DFT results

oxygen interstitial close to the amorphous Al2O3/amorphous InGaZnO4 interface, 3.9 Å into the amorphous InGaZnO4 from interface 1, bonded to 1 Ga + 2 O at charge +2, bonded to 1 Ga + 2 In at charge -2 by r2SCAN meta-GGA (remark: one site in one model; its depth differs with its charge; the same calculation in HSE06 missed its lab check) => effective correlation energy U (negative for negative-U behavior), charge state 0 0.45 eV
HF-adsorbed β-Si3N4(0001) (5.3 HF per nm², starting termination 6.0 F and 6.0 NH per nm²), surface unit cell of 1.50 nm² by r2SCAN+rVV10 (remark: a rebuilt layer, which a real surface needn't reach) => broken back-bond count per simulation cell 7
HCOOH adsorbed on bare α-quartz SiO2(0001), closed by siloxane bridges, coverage 0.70 per nm², intact by r2SCAN+rVV10 => Q_Bader(adsorbate), net -0.01 e, vacuum level shift upon adsorption 0.00 eV
Si, boron-vacancy complex (Va(Si)–B(Si)), charge -1, spin 1, about C3v symmetry, nucleus: Si with 3 Si at 2.36 to 2.37 Å, with the most spin, mean of 3 alike by r2SCAN on HSE06 geometries (remark: the isotropic part lacks core polarization) => isotropic hyperfine interaction with the ²⁹Si nucleus -249 MHz, anisotropic part b of the silicon-29 hyperfine interaction (where A∥ = a + 2b) -18.3 MHz
a Ga dangling bond (backed by three N) near the interface of SiO2 on the polar faces of GaN, 0.7 Å into the GaN from interface 1, the Ga face, (0001), of GaN against SiO2, total charge 0, reaction: Ga-H + HF → Ga-F + H2 by HISS (remark: one path at one site in one model; the H2 is bound to the site; an end point may not be fully relaxed; more than one step, with one saddle converged; not checked against measurements) => forward barrier height 0.30 eV
Ti solute at the Σ9 (114)[1-10] STGB in bcc Mo, substitutional solute on the Mo site, 2.37 atoms nm⁻² by PBEsol + Landauer transport (remark: the same calculation in r2SCAN missed its lab check on pure metals' clean boundaries; may not be converged) => solute contribution to the specific grain boundary resistance -0.020 fΩ m², Sharvin-corrected specific resistance 0.819 fΩ m², average reflection probability R 50.9 %, area-normalized Landauer conductance 0.6217 ×10¹⁵ S/m²
gaseous Rh(C2H4)2Cp, 10 Pa in 100 Pa N2 by unimolecular rate theory on ωB97M-V//PBE0-D3(BJ) (remark: this method missed its lab check on main-group rates) => lg(k_upper / s⁻¹) at 100 °C, one-step unimolecular decomposition, sum over channels -3.8, lg(k_upper / s⁻¹) at 200 °C, one-step unimolecular decomposition, sum over channels 0.8, lg(k_upper / s⁻¹) at 300 °C, one-step unimolecular decomposition, sum over channels 3.8, lg(k_upper / s⁻¹) at 400 °C, one-step unimolecular decomposition, sum over channels 5.6, temperature at which the upper bound on the total single-step unimolecular decomposition rate constant reaches 0.01 s⁻¹ 135 °C
α-PbO2-type polymorph of TiO2 with 1 Sc-for-Ti and 1 F-for-O substitutions in 16 f.u., energetically preferred among sampled configurations, mechanically free by GGA-PBEsol (remark: the same calculation in r2SCAN+rVV10 missed its lab check; these methods wrongly put other TiO2 phases below rutile; the α-PbO2-type cell's phonons weren't tested) => energy with the rutile phase taken as zero -17.2 meV per formula unit